Simulation summary

Calculations on HfSiC2 (P-4m2) (+2% biaxial strain in the (001) plane) with HSE06 (remark: doubtful: the step to a band edge, which was taken from another method's bands, may not hold here) yield a theoretical band gap of 0.6 eV.